Calculated properties

LaCuAsP (space group P4/nmm, No. 129) | DFT (PBEsol) | density ρ 6.69 g/cm³ | density of states at the Fermi energy 0.20 per eV per atom